Computed values

ordered Hg0.5Zn0.5S (11-20) [P3m1], thickness t = 7.9 Å / DFT-PBEsol / electron affinity: 4.37 eV